DFT results

Task: estimate the PET-OMat-S (machine-learned potential) result for rhombohedral TiTaNb2Ir8 (R3m, #160).
Answer: V/N 16 A^3/atom

Q: What does PET-OMat-S (machine-learned potential) give for rhombohedral Co3Au3Sn2 (R-3m, #166) (remark: doubtful: it relaxed to a cell whose proportions differ from the given one's by over 8%; without LO-TO splitting)?
A: The maximum zone-center phonon frequency (no LO-TO splitting) is 204 cm-1.

Q: What does LDA give for tetragonal Pb2SnTi3O9 (P4/mmm, #123) (at 4 GPa)?
A: The V/N is 11 A^3/atom.

Task: estimate the GGA-PBE result for a sheet of InSbTe3 (remark: doubtful).
Answer: E_vac − E_CBM 4.5 eV

Task: estimate the r²SCAN result for tetragonal SrSnO3 (I4/mcm) (-1.5% biaxial strain in the (100) plane).
Answer: unit-cell parameter c 8.117 Å, density 6.461 g cm⁻³, ⟨d_NN⟩ 2.146 Å, minimum distance from Sn to its nearest neighbors 2.029 Å, longest Sn bond length in the first coordination shell 2.053 Å and strain component in the direction normal to (100) 1.186 %
As measured, unstrained SrSnO3 (perovskite, Pnma) has a density of 6.434 g/cm³ (from unit-cell volume).

Q: What does PET-OMAD-S (machine-learned potential) give for cubic Ga4SbAs3 (P-43m, #215)?
A: The formation energy per atom is -0.2 eV per atom.

Q: What does PET-OMAD-S (machine-learned potential) give for orthorhombic In3GaSb2P2 (Cmm2, #35) (at 2 GPa)?
A: The lowest ω_opt(Γ) (< 0 if imaginary) is 28.73 cm-1.

Q: What does PBE+D3(BJ) give for triclinic Ag2CdGeSe4 (P1, #1)?
A: The formation energy per atom is -0.2 eV per atom.

Q: What does GGA-PBEsol give for monoclinic Ag3Cu5O4 (Cm, #8) (+1.5% biaxial strain in the (001) plane)?
A: The computed E_gap is 0.3 eV.

Q: What does EAM (force field) give for Ti2AgCu (P4mm) (remark: doubtful: it relaxed to a cell whose proportions differ from the given one's by over 8%)?
A: The V/N is 16 A^3/atom.

Task: estimate the GGA-PBE result for tetragonal Pb2WMoO8 (I-4, #82) (+1.5% biaxial strain in the (100) plane).
Answer: strain-induced change in total energy 1.322 meV per atom and average in-plane normal stress (+ tensile, − compressive) 1.058 GPa

Q: What does GGA-PBEsol give for trigonal MnFe2 (P-3m1, #164) (+0.75% biaxial strain in the (10-10) plane)?
A: The magnetic moment per atom is 1.7 μ_B/atom.

Task: estimate the GGA-PBE result for tetragonal RuNiAl2 (P4/mmm, #123) (+1.6% uniaxial strain along [001]).
Answer: length of lattice vector a 2.990 Å, unit-cell parameter c 5.812 Å, density 6.830 g cm⁻³, ⟨d_NN⟩ 2.565 Å, minimum distance from Ru to its nearest neighbors 2.565 Å and longest Ru bond length in the first coordination shell 2.990 Å

Task: estimate the r²SCAN result for Ga4AlPAs4 (Cm).
Answer: computed E_gap 1.5 eV

Task: estimate the PET-OMAD-S (machine-learned potential) result for CsCl-type RuZr.
Answer: formation energy per atom -0.6 eV per atom
Experimentally, it has a formation enthalpy of -150 kJ/mol, or -0.79 eV/atom (calorimetry).

Task: estimate the LDA result for half-Heusler titanium cobalt antimonide (F-43m, #216) (-2.4% uniaxial strain along [110]).
Answer: V/N 16 A^3/atom

Task: estimate the PBE+D4 result for a 2D form of ZnHgBr4 (+2.4% biaxial strain in its plane).
Answer: ionization energy 6.9 eV

Task: estimate the TASK result for cubic PTO.
Answer: hole effective mass m_h* harmonically averaged over directions 0.503 m_0

Task: estimate the r²SCAN result for orthorhombic Ti3WSi8 (Amm2, #38) (on the lattice of Ti3WAl8).
Answer: D(E) averaged from about 0.4 eV below to about 0.4 eV above E_F 0.630 states/eV per atom

Task: estimate the CHGNet 0.3.0 (machine-learned potential) result for rhombohedral InGaZnO4 (IGZO) (R3m, #160) (+2% biaxial strain in the (0001) plane).
Answer: V/N 12 A^3/atom

Task: estimate the GGA-PBE result for monoclinic PtNiGeSi (Pm, #6) (-2.4% biaxial strain in the (001) plane).
Answer: D(E) averaged from about 0.2 eV below to about 0.2 eV above E_F 0.383 states/eV per atom, strain-induced change in total energy 12.84 meV per atom and average in-plane normal stress (+ tensile, − compressive) -5.968 GPa

Q: What does PET-OMAD-S (machine-learned potential) give for tetragonal AlInN2 (P4/mmm, #123)?
A: The V/N is 11 A^3/atom.

Task: estimate the GGA-PBE result for orthorhombic NbVO4 (Cmmm, #65).
Answer: V/N 11 A^3/atom

Q: What does LDA give for monoclinic TaNbN2 (P2/m, #10) (at 12 GPa)?
A: The V/N is 10 A^3/atom.

Task: estimate the GGA-PBEsol result for hexagonal CoSi (cobalt monosilicide) (P63/mmc, #194).
Answer: formation energy per atom -0.5 eV per atom
Measurements on CoSi (P213) find a formation enthalpy of -100 kJ/mol (298 K).

Task: estimate the PBE0@PBE result for CdZn2SeTe2 (Cm).
Answer: computed minimum direct band gap 2.187 eV

Q: What does SevenNet-0 (machine-learned potential) give for cubic CoCu (Pm-3m, #221)?
A: The polycrystalline shear modulus in the Voigt-Reuss-Hill approximation is 44.32 GPa, the Hill Young's modulus E_H is 123.2 GPa, the total energy with respect to the Cmmm structure is 51.68 meV per atom and the Poisson's ratio (Hill) is 0.390.

Q: What does GGA-PBE give for trigonal K3IBr2 (P-3m1, #164) (remark: without LO-TO splitting)?
A: The maximum zone-center phonon frequency (no LO-TO splitting) is 136 cm-1.

Q: What does PBE+D3(BJ) give for monoclinic TiPtS4 (P2/m, #10) (at 4.5 GPa)?
A: The lowest ω_opt(Γ) (< 0 if imaginary) is -199.9 cm-1.

Task: estimate the CHGNet 0.3.0 (machine-learned potential) result for delta-tantalum mononitride.
Answer: bulk modulus K 295 GPa
Measurements on TaN (phase not stated) find a bulk modulus of 288 GPa.

Q: What does PET-MAD-S 1.6 (machine-learned potential) give for monoclinic GaAlAsP (Pm, #6) (-3% uniaxial strain along [010])?
A: The strain-induced change in total energy is 7.182 meV per atom and the stress along the uniaxial loading direction (positive for tension) is -3.655 GPa.

Task: estimate the r²SCAN result for monoclinic NiRuCl6 (C2, #5).
Answer: magnetic moment per atom 0.0 μ_B/atom